Task: estimate the r2SCAN result for PbBe3S3Se [Pmm2, no. 25].
Answer: mass density 4.467 g cm⁻³, mean NN distance 2.241 Å, unit-cell edge length a 3.641 Å, lattice constant b 3.643 Å, lattice constant c 11.47 Å and ⟨d⟩ from the Pb site to its 4 NNs 2.817 Å

Task: estimate the BLYP result for Mg4Au3Ga [R-3m, no. 166].
Answer: average DOS within approximately ±0.2 eV of the Fermi level 0.301 states/eV per atom